Relaxed structures from a DFT study of O on N's site next to Y on Al's site in AlN (P63mc)

They can include metastable forms, forms that only their symmetry keeps from distorting, and reference structures, such as a clean host or a free molecule. Many lattices were held, and may come from another functional. Learned potentials proposed many of the starting structures, and made any amorphous part.

A supercell with the defect (79 Al, 79 N, 1 O and 1 Y atoms, net moment 1 μB), relaxed in HSE06:
160
Lattice="-12.4285 0 0 6.2142 -5.3817 9.9579 -1.5536 13.4542 0" pbc="T T T"
Al -12.437 1.78 0.004
Al -9.318 1.781 0.004
Al -6.218 1.793 0.002
Al -3.113 1.789 0.003
Al -4.669 4.485 0
Al -7.77 9.876 0.016
Al -1.545 9.866 0.026
Al -12.426 12.557 0.004
Al -9.319 12.557 0.007
O -0.382 7.247 1.634
N -10.886 4.234 1.82
N -9.105 7.29 1.806
N -10.877 -0.902 1.901
N -7.754 -0.897 1.907
N -4.653 -0.886 1.902
N -1.559 -0.92 1.901
N -9.3 1.743 1.902
N -0.029 1.736 1.901
N -6.212 1.795 1.906
N -3.109 1.791 1.905
N -7.775 4.484 1.904
N -4.661 4.482 1.905
N -1.545 4.484 1.886
N -6.18 7.178 1.894
N -3.165 7.183 1.883
N -1.523 9.848 1.926
N -10.866 9.91 1.863
N -7.754 9.899 1.912
N -4.658 9.869 1.897
Y -10.93 6.36 2.42
Al -10.878 0.884 2.485
Al -7.751 0.884 2.498
Al -4.661 0.9 2.492
Al -1.571 0.866 2.491
Al -9.313 3.526 2.483
Al -0.013 3.511 2.483
Al -6.217 3.584 2.491
Al -3.11 3.577 2.486
Al -7.712 6.291 2.485
Al -4.675 6.276 2.494
Al -1.685 6.26 2.458
Al -9.321 9.007 2.501
Al -6.214 8.973 2.482
Al -3.105 8.979 2.487
Al -10.872 11.677 2.484
Al -7.754 11.674 2.495
Al -4.666 11.655 2.49
Al -1.55 11.651 2.492
Al 0.059 8.971 2.562
N -1.52 6.305 4.339
N -9.321 -1.788 4.385
N -6.206 -1.786 4.399
N -3.115 -1.792 4.395
N -0.011 -1.777 4.391
N -7.76 0.898 4.403
N -4.66 0.906 4.398
N -1.565 0.9 4.394
N 1.55 0.896 4.387
N -9.319 3.579 4.387
N -6.213 3.59 4.396
N -3.096 3.599 4.387
N 0.006 3.584 4.385
N -7.76 6.286 4.389
N -4.649 6.285 4.391
N -9.319 8.979 4.411
N -6.214 8.969 4.386
N -3.11 8.979 4.389
N -0.028 9.031 4.47
N 1.58 6.256 4.623
Al -7.768 -0.902 4.97
Al -4.659 -0.889 4.987
Al -1.561 -0.893 4.975
Al 1.55 -0.899 4.976
Al -9.325 1.789 4.971
Al -6.211 1.797 4.988
Al -3.109 1.802 4.983
Al -0.004 1.789 4.974
Al -7.775 4.49 4.972
Al -4.655 4.492 4.969
Al -1.534 4.499 4.965
Al 1.563 4.451 5.04
Al -9.295 7.19 5.042
Al -6.208 7.18 4.982
Al -3.095 7.189 4.973
Al 0.022 7.22 5.016
Al -7.762 9.87 4.98
Al -4.667 9.865 4.976
Al -1.58 9.899 5.009
Al 1.556 9.88 5.004
N -6.21 -3.59 6.879
N -3.111 -3.594 6.874
N -0.018 -3.574 6.905
N 3.11 -3.586 6.9
N -7.776 -0.91 6.863
N -4.661 -0.889 6.897
N -1.557 -0.898 6.87
N 1.548 -0.898 6.878
N -6.215 1.792 6.907
N -3.115 1.798 6.893
N -0.006 1.795 6.87
N 3.095 1.795 6.867
N -7.775 4.49 6.872
N -4.658 4.495 6.863
N -1.544 4.499 6.862
N 1.553 4.453 6.929
N -9.296 7.188 6.929
N -6.211 7.176 6.88
N -3.098 7.178 6.868
N -0.016 7.192 6.91
Al -7.796 0.879 7.424
Al -6.214 3.612 7.439
Al -3.102 3.609 7.447
Al 1.554 6.278 7.443
Al -6.223 -1.801 7.452
Al -3.1 -1.803 7.457
Al -0.007 -1.786 7.478
Al 3.099 -1.795 7.471
Al -4.656 0.897 7.492
Al -1.55 0.891 7.45
Al 1.544 0.897 7.458
Al -0.009 3.582 7.483
Al 3.114 3.581 7.484
Al -7.758 6.278 7.489
Al -4.654 6.289 7.458
Al -1.552 6.285 7.482
Al -6.215 8.969 7.471
Al -3.111 8.97 7.475
Al -0.01 8.983 7.478
Al 3.112 8.978 7.488
N -6.239 -1.812 9.341
N -3.092 -1.81 9.346
N -1.541 0.884 9.337
N 4.606 0.869 9.31
N -6.213 3.61 9.334
N -3.105 3.617 9.333
N -4.663 -4.484 9.372
N -1.553 -4.49 9.371
N 1.549 -4.48 9.378
N 4.654 -4.488 9.382
N -0.004 -1.792 9.377
N 3.094 -1.799 9.372
N 1.54 0.892 9.355
N -0.011 3.585 9.38
N 3.118 3.586 9.383
N -7.762 6.272 9.386
N -4.658 6.294 9.353
N -1.554 6.282 9.376
N 1.551 6.276 9.36
N -4.678 0.902 9.455
Al -6.305 1.814 9.783
Al -4.666 -0.973 9.928
Al 4.65 -0.912 9.932
Al -3.049 1.833 9.911
Al 3.078 1.791 9.941
Al -4.656 4.503 9.937
Al -1.558 -0.898 9.955
Al -0.003 1.791 9.957
Al 1.551 4.487 9.952
Al 0.003 7.177 9.954
Al 3.102 7.166 9.955
